First-principles data

RhAg2Zn5 (I4/mmm) by N12 (remark: doubtful: it includes the strain energy of another functional's geometry) => formation energy -0.2 eV per atom
Sr2LaInTe4 (P2/m), neutral Sr vacancy (site 2 of 2), 32-atom cell, from the pure elements by r2SCAN+rVV10 => formation energy 4.2 eV
Hf3PtCu2Zn3 (P-62m), (10-10) surface, 11.8 Å film by GAM (remark: doubtful: it includes the strain energy of another functional's geometry) => surface energy 2.2 J/m²
ScBi2AlO6 (P2_1/c) by r2SCAN+rVV10 => theoretical widest gap near the Fermi level 3.082 eV, theoretical gap between filled and empty levels 3.082 eV
Hf3Se4 (C2/m) by HSE06 (remark: doubtful: it includes the strain energy of another functional's geometry) => formation energy -1.3 eV per atom
Ti2FePtSb2 (I-42d) by r²SCAN (remark: doubtful) => electron effective mass 0.68 electron masses
ZrNi6Ge6 (P-31m), Ga_{Ge} defect (site 2 of 3), site fraction 1/18 by LDA (remark: doubtful: it includes the strain energy of another functional's geometry) => substitution energy -0.5 eV
WAs2 (C2/m), Sc_{W} defect, site fraction 1/12 by HSE06 => density of states within about 0.4 eV of the Fermi level 0.261 states/eV per atom
ScRh6Ga5 (Cmmm) by r²SCAN => volume 14 Å³ per atom
Co2Cu3Al2(11-20) (R3m), film thickness 5.2 Å by r²SCAN => theoretical band gap 0.0 eV
Cd4HgZn2S7 (Cm), Sb_{S} defect (site 3 of 7), site fraction 1/21 by r²SCAN => lattice constant a 13.43 Å, lattice constant b 4.083 Å, lattice constant c 12.35 Å, mean distance from the doped site to its 4 nearest neighbours 2.695 Å, change in volume per atom 1.748 %
IrPd2Sn4 (R-3m) by r2SCAN+SOC (remark: doubtful: it includes the strain energy of another functional's geometry) => formation energy -0.3 eV per atom
NbSn3S8 (P2/m) by r2SCAN+D3(BJ) => lattice constant a 5.880 Å, lattice constant b 3.579 Å, lattice constant c 12.84 Å, density 4.338 g/cm³, mean distance to the nearest neighbour 2.519 Å, β of the conventional cell 90.51 °
Lu5Sn3O (Fmmm), P_{O} defect, site fraction 1/4 by HSE03 => density of states within about 0.4 eV of the Fermi level 0.504 states/eV per atom
K2AlGaSe4 (C2) by r²SCAN => longitudinal speed of sound in a polycrystal 2.900 km/s, transverse speed of sound in a polycrystal 1.608 km/s, elastic Debye temperature 171.2 K
Pt4AgTe8 (I-4m2), P_{Te} defect (4-fold site), site fraction 1/16 by PBEsol => substitution energy 0.1 eV
WMo2VTe8 (P3m1), neutral Mo vacancy (site 1 of 2), 36-atom cell by rVV10 (remark: doubtful) => net spin moment of the cell 2.902 μB
Hf3TiC2N2 (C2/m) by rev-vdW-DF2 => density of states within about 0.4 eV of the Fermi level 0.266 states/eV per atom
TiCoSn(10-10) (P6_3/mmc), film thickness 11.4 Å by HSE06 => theoretical band gap 0.0 eV
LuPdAl (P31m), Au substituting for Pd (6-fold site), 1 in 9 by PBEsol => substitution energy 0.4 eV
Y2NiIn (P4/mmm), (110) surface, 4.8 Å film by HSE06 => work function 3.1 eV
W3RhB3 (Cmcm) by r2SCAN-L => density of states within about 0.4 eV of the Fermi level 0.409 states/eV per atom
SrIn2P2 (R-3m), Cd_{In} defect, site fraction 1/14 by HSE06 => theoretical widest gap near the Fermi level 0.699 eV, theoretical gap between filled and empty levels 0.000 eV
NaCdAs(001) (Pnma), film thickness 4.0 Å by HSE06 (remark: doubtful: it includes the strain energy of another functional's geometry) => surface energy 0.4 J/m²